SCAN predicts that Ge3Sn4 (R3c, rhombohedral) (remark: doubtful: it includes the strain energy of another functional's geometry) has an energy relative to the P-3m1 phase of 29.79 meV atom⁻¹.
hybrid DFT (HSE06) gives SrRuTeO6 (P-31c, trigonal) (remark: doubtful: it includes the strain energy of another functional's geometry) an energy relative to the P312 ordering of -0.039 meV atom⁻¹.
rSCAN gives MgPb3S4 (C2/m, monoclinic) (biaxial ε∥ = +2%, (001) plane) a reciprocal of the direction-averaged inverse hole effective mass of 0.273 m_e.
GLLB-SC predicts that PbZn3SSe3 (Pmm2, orthorhombic) (+0.5% [010] uniaxial strain) (remark: doubtful) has a reciprocal of the direction-averaged inverse hole effective mass of 0.743 m_e.
mBJ predicts that CaMg5As4 (P-3m1, trigonal) (biaxial ε∥ = +2%, (0001) plane) has a calculated electronic band gap of 1.40 eV.
DFT-PBEsol predicts that BaMgAsH (P4/nmm, tetragonal) (remark: without LO-TO splitting) has a highest Γ-point phonon frequency of 807 cm-1.
PET-OMat-S (machine-learned potential) gives Sc4MnPd2Zn (R-3m, rhombohedral) a heat of formation of -0.50 eV/atom.
vdW-DF predicts that NiAl3 (Pmmm, orthorhombic) (biaxial ε∥ = +0.8%, (001) plane) (remark: without LO-TO splitting) has a highest Γ-point phonon frequency of 371 cm-1.
DFT (r2SCAN) gives NaAgIn2Se4 (Ama2, orthorhombic) (remark: doubtful: it includes the strain energy of another functional's geometry) an energy relative to the I-4 ordering of 67.64 meV atom⁻¹.
BLYP gives RbFeO6I (P312) (at 20 GPa) a net magnetization of 0.22 μB per atom.
PET-OMat-S (machine-learned potential) gives Ta5Ti3 (Im-3m, cubic) a Voigt–Reuss–Hill shear modulus of 21.77 GPa, a VRH-averaged elastic modulus E of 62.25 GPa, an elastic stiffness coefficient c11 of 164.3 GPa, an elastic stiffness coefficient c12 of 139.6 GPa, an elastic stiffness coefficient c44 of 31.77 GPa and a VRH Poisson's ratio of 0.430.
PET-OMat-S (machine-learned potential) predicts that Pb4Cd2Se5Te (P-3m1, trigonal) (remark: without LO-TO splitting) has a highest Γ-point phonon frequency of 144 cm-1.
DFT-PBEsol gives Cr6C5 (C2/m, monoclinic) a bulk modulus K of 241 GPa.
MACE-MPA-0 (machine-learned potential) gives Fe5Pt3 (I-4m2, tetragonal) (at a pressure of 1.5 GPa) an atomic volume of 13.5 Å³ per atom.
TASK gives AlN (Fm-3m) (+1.5% uniaxial strain along [001]) a reciprocal of the direction-averaged inverse hole effective mass of 0.602 m_e.
hybrid DFT (HSE06) gives AcAuTeO6 (P312, trigonal) (remark: doubtful: a missing or small moment may come from starting with too little spin, or none) a calculated electronic band gap of 0.00 eV.